Computed values

TlHBr (Immm, no. 71) by AFQMC -> cohesive energy 2.642 eV/atom
SrAg2Te2 (P-3m1) by AFQMC -> cohesive energy 3.233 eV/atom
AuBa2As (Fm-3m, no. 225) by AFQMC -> cohesive energy 3.614 eV/atom
ZnMgNa2As2 (P-4m2, no. 115) by AFQMC -> cohesive energy 2.362 eV/atom